DFT results

We ran DFT (PBE) on the (100) face of LaSi (lanthanum monosilicide) (Cmcm, No. 63) (slab thickness = 4.6 Å) and found that its surface energy is 1.1 J/m2.
When the (010) face of scotlandite (lead(II) sulfite) (slab thickness = 8.1 Å) is calculated with DFT (PBE), the surface energy is 0.3 J/m2.
We ran DFT-LDA on the (001) face of titanium niobium nitride TiNbN2 (I4_1/amd, No. 141) (slab thickness = 10.7 Å) (remark: doubtful: it includes the strain energy of another functional's geometry) and found that its surface energy is 1.7 J/m2.
We ran vdW-DF-C09 on the (010) face of indium gallium arsenide In2GaAs3 (Cc, No. 9) (slab thickness = 19.0 Å) (remark: doubtful: it includes the strain energy of another functional's geometry) and found that its surface energy is 0.7 J/m2.